DFT results

YbMn₂SbBi (space group P3m1, no. 156) by DFT-PBEsol (remark: doubtful) → density of states within about 0.2 eV of the Fermi energy 0.260 states/eV per atom